Computed values

- tetragonal SnGe₂S₃ [I4/mmm, tetragonal]: SevenNet-l3i5 (machine-learned potential) energy of formation -0.3 eV/atom
- Sn2Ge7C3 [P3m1]: PBE energy of formation 0.6 eV/atom